gaseous Re((CH3)3CNH)Cl4
functional: ωB97M-V//ωB97X-D3(BJ)
ground-state spin multiplicity: 3

gaseous Ir(CH3N(CH3)NH)F5
functional: ωB97M-V//ωB97X-D3(BJ)
remark: spin-contaminated
ground-state spin multiplicity: 2

gaseous Mo(CH3)3Cl
functional: ωB97M-V//ωB97X-D3(BJ)
ground-state spin multiplicity: 3

gaseous Ni(CH3S)Cp
functional: ωB97M-V//ωB97X-D3(BJ)
ground-state spin multiplicity: 3

gaseous Mn(NH2)(CO)3, name: amidotricarbonylmanganese
functional: ωB97M-V//ωB97X-D3(BJ)
ground-state spin multiplicity: 1

gaseous MoCl3I2
functional: ωB97M-V//ωB97X-D3(BJ)
ground-state spin multiplicity: 2

gaseous W(CO)5(PMe3)⁻, anion of: pentacarbonyl(trimethylphosphine)tungsten
functional: ωB97M-V//ωB97X-D3(BJ)
remark: more diffuse functions might bind the anion more
ground-state spin multiplicity: 2

gaseous Pd(OH)(Me-amd)⁻, anion of: (N,N'-dimethylacetamidinato)(hydroxo)palladium
functional: ωB97M-V//ωB97X-D3(BJ)
ground-state spin multiplicity: 2